{"compound": "bare AlN(10-10)", "system": "surface Al atom (bonded to 3 N, and to N of the adsorbate; level with the adsorbate-free surface's top heavy atom; one of 3 alike) beside the adsorbed product of the step Ti(NMe2)4 → Ti(NMe2)3* + NMe2*, coverage 1.08 per nm²", "method": "r²SCAN on r²SCAN+rVV10 geometries", "remark": "the product may have lower forms", "Bader charge of Al (ground state) [e]": 2.40, "Bader charge of Al (with the core hole, counting its charge) [e]": 2.68, "range of the initial-state Al 2p3/2 shifts over the like atoms (highest less lowest) [eV]": 0.55}